DFT results

| compound | case | theory | remark | result |
|---|---|---|---|---|
| interstitial oxygen in amorphous indium gallium oxide (In:Ga = 1:2) | peroxide-type site, coordination in charge state 0: O_a (Ga 1.95 Å, In 2.36 Å), O_b (Ga 1.91 Å, In 2.17 Å), Fermi level: CBM, reference: ½O$_{2}$ | DD-PBE0 | a learned potential made the glass; not checked against measurements, and a related check on crystals missed; one site in one model | E^f (q = 0) 1.33 eV |
| molecular O$_{2}$ at an interstitial site in a-Ga-Zn-O (Ga:Zn atomic ratio 1:5) | site beside a cavity, triplet O$_{2}$ when q = 0, metal-bonded through only one O, O–Zn bond length 2.38 Å | HISS | a learned potential made the glass; not checked against measurements, and a related check on crystals missed; one site in one model | (0/−1) thermodynamic transition level below the conduction band edge 1.68 eV |
| NO adsorbate on the (101) surface of α-cristobalite SiO$_{2}$ with a single silanol coverage of 4.9 per nm² | molecularly adsorbed at 0.61 per nm² | rev-vdW-DF2//r²SCAN+rVV10 | the same calculation in r2SCAN+rVV10 missed its lab check | E$_{ad}$ (negative values indicate attraction to the surface) -0.18 eV |
| uncovered (0001) face of cobalt | Hf atom (bonded to 4 Cl, and to 3 Co of the surface) of intact adsorbed HfCl4, surface coverage 1.19 nm⁻² | r²SCAN+rVV10 | - | shortest Hf–Cl bond length 2.44 Å; longest Hf–Cl bond length 2.56 Å; d$_{min}$(Hf_ads–Co_surf) 2.31 Å; length of the longest bond from hafnium to surface cobalt 3.14 Å; perpendicular height above the outermost heavy atom of the adsorbate-free substrate 2.1 Å |
| low-density a-InGaZnO$_{4}$ (ρ = 5.24 g/cm³) | Zn atom (neighbours O at 1.90, 1.95, 2.07 and 2.11 Å; H at 1.77 Å; nearest metal Ga at 2.91 Å; 1.77 Å from the defect) at interstitial H (charge 0; as H on metal; nearest metals Zn at 1.8 Å, In at 2.4 Å, Zn at 2.6 Å, In at 2.7 Å and Zn at 2.8 Å) | r²SCAN | a learned potential made the glass; the structure isn't a minimum in HSE06; this form is never the stable one in HSE06 | s-orbital spin population in the atom's PAW sphere -0.017 electrons; p contribution to the atom's net spin in its projector augmented-wave (PAW) sphere -0.004 electrons; d component of the site-projected spin magnetisation (PAW sphere) 0.091 electrons |
| the gas-phase dissociation Ru(NH3) → Ru + NH3 | - | r²SCAN-D4//ωB97X-D3(BJ) | not checked against measurements; a ground state's spin is unsure; an atom's spin-orbit lowering may be too small | bond dissociation energy at 0 K 0.45 eV |
| gadolinium- and scandium-doped Pca2_1 Hf$_{0.5}$Zr$_{0.5}$O$_{2}$ with the two dopants on 6.25% and 6.25% of the cation sites respectively and 3.12% of the O sites vacant for charge compensation | zero stress, single Hf$_{14}$Zr$_{14}$Gd$_{2}$Sc$_{2}$O$_{62}$ SQS, single domain, axis 1 ∥ long axis, axis 3 ∥ P (fluorite reference) | HSE06 | not checked against measurements; the polar phase is strongly distorted | piezoelectric tensor component d$_{31}$ 1.5 pm/V; piezoelectric tensor component d$_{32}$ -1.7 pm/V; piezoelectric tensor component d$_{15}$ 3.8 pm/V; piezoelectric tensor component d$_{24}$ 11.6 pm/V |
| gas-phase reaction Sc2Br6 → 2 ScBr3 | - | r²SCAN-D4//PBE0-D3(BJ) | not checked against measurements | enthalpy of dissociation at 298 K 186.5 kJ mol⁻¹ |